Calculated properties

At the PBEsol on HSE06 geometries level, a pair made of scandium at the hafnium position and tantalum at the hafnium position (Sc_Hf–Ta_Hf) in ferroelectric orthorhombic HfO₂ (charge +1, spin 1/2, about C1 symmetry, nucleus: O with 3 Hf at 2.01 to 2.23 Å, 2.57 Å from the atom with the most spin) (remark: the electron may be partly the host's own) shows an isotropic ¹⁷O HFCC of -8.84 MHz, an electron–nuclear dipolar coupling constant T for ¹⁷O (A∥ = A_iso + 2T) of -18.9 MHz, an electric quadrupole interaction constant eQV_zz/h of O-17 of 1.82 MHz and a local spin population from Voronoi analysis of 0.120 electrons.
According to DD-PBE0 on HSE06 geometries, a pair made of carbon at the oxygen position and zinc at the aluminum position (C_O–Zn_Al) in alpha-Al₂O₃ (charge +2, spin 1/2, about C1 symmetry, nucleus: O with 1 C at 1.41 Å and 2 Al at 1.88 to 1.98 Å, 1.41 Å from the atom with the most spin) has an isotropic ¹⁷O HFCC of -11.5 MHz, an electron–nuclear dipolar coupling constant T for ¹⁷O (A∥ = A_iso + 2T) of -15.5 MHz, an electric quadrupole interaction constant eQV_zz/h of O-17 of -8.03 MHz and a local spin population from Voronoi analysis of 0.079 electrons.
According to DD-PBE0 on HSE06 geometries, a pair made of hafnium at the zirconium position and magnesium at the zirconium position (Hf_Zr–Mg_Zr) in monoclinic ZrO₂ (P2₁/c, #14) (charge -1, spin 1/2, about C1 symmetry, nucleus: O with 2 Zr at 1.99 to 2.02 Å and 1 Mg at 2.14 Å, 2.77 Å from the atom with the most spin) (remark: this charge is never the stable one) has an isotropic ¹⁷O HFCC of -3.79 MHz, an electron–nuclear dipolar coupling constant T for ¹⁷O (A∥ = A_iso + 2T) of -4.79 MHz, an electric quadrupole interaction constant eQV_zz/h of O-17 of 1.09 MHz and a local spin population from Voronoi analysis of 0.026 electrons.
At the DD-PBE0 on HSE06 geometries level, a pair made of carbon at the oxygen position and the sodium interstitial (C_O–Naᵢ) in alpha-quartz SiO₂ (P3₂21, #154) (charge 0, spin 1/2, about C1 symmetry, nucleus: O with 2 Si at 1.60 Å, 2.79 Å from the atom with the most spin) shows an isotropic ¹⁷O HFCC of -4.95 MHz, an electron–nuclear dipolar coupling constant T for ¹⁷O (A∥ = A_iso + 2T) of -2.89 MHz, an electric quadrupole interaction constant eQV_zz/h of O-17 of -5.88 MHz and a local spin population from Voronoi analysis of 0.016 electrons.
At the PBEsol on HSE06 geometries level, a pair made of magnesium at the hafnium position and yttrium at the hafnium position (Mg_Hf–Y_Hf) in HfZrO₄ (Pc, #7) (polar orthorhombic phase, Hf and Zr in alternate (001) planes, charge 0, spin 1/2, about C1 symmetry, nucleus: O with 2 Zr at 2.09 to 2.10 Å, 1 O at 2.17 Å and 1 Hf at 2.63 Å, with the most spin) (remark: a lower, rearranged state exists) shows an isotropic ¹⁷O HFCC of -27.3 MHz, an electron–nuclear dipolar coupling constant T for ¹⁷O (A∥ = A_iso + 2T) of -78.5 MHz, an electric quadrupole interaction constant eQV_zz/h of O-17 of -7.65 MHz and a local spin population from Voronoi analysis of 0.511 electrons.